## H-covered Si(001)-2×1, reaction Ge2H6(g) + H* → GeH3* + GeH4(g) (exchange with a surface group; the molecule's Ge atom gives one of its own H atoms to the leaving group, and takes the surface's) at a surface Si atom, 2.36 nm² slab cell
transition-state theory on ωB97M-V//r2SCAN+rVV10 results
remark: not checked against measurements; a lower path may exist
log10 of the gas-surface reaction rate in s⁻¹ per free site at a reactant gas pressure of 1 Torr and 400 °C: -8.5
log10 of the gas-surface reaction rate in s⁻¹ per free site at a reactant gas pressure of 1 Torr and 600 °C: -5.8
log10 of the gas-surface reaction rate in s⁻¹ per free site at a reactant gas pressure of 1 Torr and 800 °C: -4.2
log10 of the gas-surface reaction rate in s⁻¹ per free site at a reactant gas pressure of 1 Torr and 1000 °C: -3.0
log10 of the surface reaction rate constant in s⁻¹, starting from the adsorbed state, at 400 °C: -0.8
log10 of the surface reaction rate constant in s⁻¹, starting from the adsorbed state, at 600 °C: 2.4